Task: estimate the PBE+D3(BJ) result for the (10-10) facet of wurtzite CdS (7.2 Å film).
Answer: calculated smallest direct gap 1.786 eV
Experiment gives bulk CdS (wurtzite, P63mc) a band gap of 2.42 eV (at Γ).

Q: What does DFT-PBEsol give for a freestanding sheet of SnZrPtSe6?
A: The length of lattice vector a is 6.427 angstrom and the out-of-plane distance between the outermost atoms is 3.077 angstrom.